Simulation summary

| compound | symmetry | case | experiment | method | remark | result |
|---|---|---|---|---|---|---|
| InNiPdMn | F-43m, cubic | - | - | PET-OMat-S (machine-learned potential) | - | c$_{11}$ 116.3 GPa; c$_{12}$ 127.0 GPa; c$_{44}$ 63.31 GPa |
| PdMoGe | P4/nmm, tetragonal | - | - | MACE-MPA-0 (machine-learned potential) | - | c$_{11}$ 138.6 GPa; c$_{12}$ 143.2 GPa; c$_{13}$ 86.62 GPa; c$_{33}$ 254.1 GPa; c$_{44}$ 9.58 GPa |
| HfPd4AuZn2 | R-3m | - | - | PET-MAD-S 1.6 (machine-learned potential) | - | c$_{11}$ 185.8 GPa; c$_{12}$ 132.9 GPa; c$_{13}$ 95.62 GPa; c$_{33}$ 197.9 GPa; c$_{44}$ 15.21 GPa |
| Ga$_2$HgBa$_2$O$_6$ | R-3m, rhombohedral | - | - | MACE-MPA-0 (machine-learned potential) | - | c$_{11}$ 99.82 GPa; c$_{12}$ 64.30 GPa; c$_{13}$ 30.15 GPa; c$_{33}$ 92.41 GPa; c$_{44}$ -2.89 GPa |
| Ba2AgInO4 | P4/mmm | - | - | PBE | - | c$_{11}$ 143.6 GPa; c$_{12}$ 44.05 GPa; c$_{13}$ 42.07 GPa; c$_{33}$ 152.9 GPa; c$_{44}$ 2.14 GPa |
| MgFeCo$_2$ | Fm-3m, cubic | - | - | EAM (force field) | - | c$_{11}$ 126.8 GPa; c$_{12}$ 129.1 GPa; c$_{44}$ 23.98 GPa |
| AlMo$_2$Zr$_3$N$_6$ | P3m1, trigonal | - | - | SevenNet-l3i5 (machine-learned potential) | - | c$_{11}$ 358.8 GPa; c$_{12}$ 183.8 GPa; c$_{13}$ 190.4 GPa; c$_{33}$ 503.3 GPa; c$_{44}$ -84.32 GPa |
| ZnPb$_3$S$_4$ | R-3m, rhombohedral | - | - | MACE-MPA-0 (machine-learned potential) | - | c$_{11}$ 32.40 GPa; c$_{12}$ 85.70 GPa; c$_{13}$ 46.74 GPa; c$_{33}$ 89.23 GPa; c$_{44}$ 18.12 GPa |
| In2AlSb3 | P-3m1 | - | - | PET-OMat-S (machine-learned potential) | - | c$_{11}$ 54.70 GPa; c$_{12}$ 34.20 GPa; c$_{13}$ 44.29 GPa; c$_{33}$ 49.85 GPa; c$_{44}$ 19.69 GPa |
| BiAsO$_4$ (bismuth arsenate) | I-4, tetragonal | - | - | PBEsol | doubtful: the cell is unstable against strain in DFT | c$_{11}$ 3.60 GPa; c$_{12}$ 14.70 GPa; c$_{13}$ 5.93 GPa; c$_{33}$ 11.04 GPa; c$_{44}$ -3.97 GPa |
| ZrSe$_2$ (zirconium diselenide) | Fm-3m, cubic | - | - | MACE-MPA-0 (machine-learned potential) | - | c$_{11}$ 105.7 GPa; c$_{12}$ 63.03 GPa; c$_{44}$ -6.44 GPa |
| CoNi3 | P4/mmm | - | - | EAM (force field) | - | c$_{11}$ 115.2 GPa; c$_{12}$ 165.6 GPa; c$_{13}$ 129.8 GPa; c$_{33}$ 229.1 GPa; c$_{44}$ 98.85 GPa |
| TiO$_2$ (titanium dioxide) | P4$_2$/nmc, tetragonal | - | - | r2SCAN | doubtful: the cell is unstable against strain in DFT | c$_{11}$ 275.8 GPa; c$_{12}$ 363.8 GPa; c$_{13}$ 66.06 GPa; c$_{33}$ 171.9 GPa; c$_{44}$ -144.1 GPa |
| B2 PdTi | - | - | - | PBEsol | doubtful: the cell is unstable against strain in DFT | c$_{11}$ 148.1 GPa; c$_{12}$ 182.3 GPa; c$_{44}$ 51.68 GPa |
| B$_3$AlIn$_2$N$_6$ | P31m, trigonal | - | - | PBEsol | doubtful: the cell is unstable against strain in DFT | c$_{11}$ -2157 GPa; c$_{12}$ 2586 GPa; c$_{13}$ 117.4 GPa; c$_{33}$ 577.0 GPa; c$_{44}$ -1517 GPa |
| TaCu | Pm-3m, cubic | - | - | EAM (force field) | - | c$_{11}$ 155.8 GPa; c$_{12}$ 161.1 GPa; c$_{44}$ 98.67 GPa |
| fluorite HfH2 | Fm-3m | - | - | PBEsol | doubtful: the cell is unstable against strain in DFT | c$_{11}$ 98.05 GPa; c$_{12}$ 189.2 GPa; c$_{44}$ -45.35 GPa |
| BaHfS$_3$ (barium hafnium sulfide) | P6$_3$/mmc, hexagonal | - | - | MACE-MPA-0 (machine-learned potential) | doubtful: the cell is unstable against strain in DFT | c$_{11}$ 66.96 GPa; c$_{12}$ 26.64 GPa; c$_{13}$ 13.66 GPa; c$_{33}$ 126.6 GPa; c$_{44}$ -14.21 GPa |
| AuNaSe | P6$_3$/mmc, hexagonal | - | - | r2SCAN | doubtful: the cell is unstable against strain in DFT | c$_{11}$ 77.01 GPa; c$_{12}$ 117.8 GPa; c$_{13}$ 13.98 GPa; c$_{33}$ 34.36 GPa; c$_{44}$ 7.55 GPa |
| Na2O | Pn-3m | on the lattice of Ag2O | - | PBE | - | c$_{11}$ 43.17 GPa; c$_{12}$ 59.71 GPa; c$_{44}$ 9.23 GPa |
| TiGe | F-43m, cubic | - | - | PBE | doubtful: the cell is unstable against strain in DFT | c$_{11}$ 50.30 GPa; c$_{12}$ 64.63 GPa; c$_{44}$ -12.69 GPa |
| PbZnSe2 | R-3m | on the lattice of PbCdSe2 | - | SevenNet-0 (machine-learned potential) | - | c$_{11}$ 0.31 GPa; c$_{12}$ 89.18 GPa; c$_{13}$ 25.48 GPa; c$_{33}$ 74.01 GPa; c$_{44}$ -9.91 GPa |
| ScNiP | F-43m | - | - | CHGNet 0.3.0 (machine-learned potential) | - | c$_{11}$ 190.2 GPa; c$_{12}$ 141.2 GPa; c$_{44}$ -12.09 GPa |
| Ti (titanium) | Im-3m, cubic | - | - | optB86b-vdW | doubtful: the cell is unstable against strain in DFT | c$_{11}$ 99.09 GPa; c$_{12}$ 117.1 GPa; c$_{44}$ 39.25 GPa |
| Na$_3$SeS$_2$ | P4/mmm, tetragonal | - | - | MACE-MPA-0 (machine-learned potential) | - | c$_{11}$ 20.61 GPa; c$_{12}$ 58.52 GPa; c$_{13}$ 7.51 GPa; c$_{33}$ 88.30 GPa; c$_{44}$ 12.07 GPa |
| WVN$_2$ | P4/mmm, tetragonal | - | - | SevenNet-l3i5 (machine-learned potential) | - | c$_{11}$ 439.0 GPa; c$_{12}$ 483.2 GPa; c$_{13}$ 316.2 GPa; c$_{33}$ 583.3 GPa; c$_{44}$ -19.06 GPa |
| B2 MgAg | Pm-3m, cubic | - | C11 = 83.8 GPa (beta', single crystal, 300 K), C12 = 59.3 GPa (beta', single crystal, 77 K), C44 = 48 GPa (B2, single crystal, 298 K) | EAM (force field) | - | c$_{11}$ 72.95 GPa; c$_{12}$ 76.47 GPa; c$_{44}$ 50.64 GPa |
| SnGeP2 | I-42d | - | - | PET-MAD-S 1.6 (machine-learned potential) | - | c$_{11}$ 91.27 GPa; c$_{12}$ 51.28 GPa; c$_{13}$ 24.17 GPa; c$_{33}$ 46.74 GPa; c$_{44}$ 18.43 GPa |
| Ti$_3$SiGe$_4$ | P-43m, cubic | - | - | MACE-MPA-0 (machine-learned potential) | - | c$_{11}$ 52.40 GPa; c$_{12}$ 52.29 GPa; c$_{44}$ -5.79 GPa |
| Ni$_6$Fe$_3$GeSi$_2$ | P-3m1, trigonal | - | - | MACE-MPA-0 (machine-learned potential) | - | c$_{11}$ 257.5 GPa; c$_{12}$ 149.8 GPa; c$_{13}$ 113.7 GPa; c$_{33}$ 293.3 GPa; c$_{44}$ 18.36 GPa |
| In$_2$Zn$_3$Te$_6$ | P3m1, trigonal | - | - | PBE+D3(BJ) | doubtful | c$_{11}$ 44.86 GPa; c$_{12}$ 49.51 GPa; c$_{13}$ 26.48 GPa; c$_{33}$ 71.39 GPa; c$_{44}$ 9.17 GPa |
| LaScO$_3$ (lanthanum scandate) | P3m1, trigonal | - | - | PET-OMat-S (machine-learned potential) | doubtful: the cell is unstable against strain in DFT | c$_{11}$ 178.1 GPa; c$_{12}$ 132.4 GPa; c$_{13}$ 57.23 GPa; c$_{33}$ 125.5 GPa; c$_{44}$ 54.94 GPa |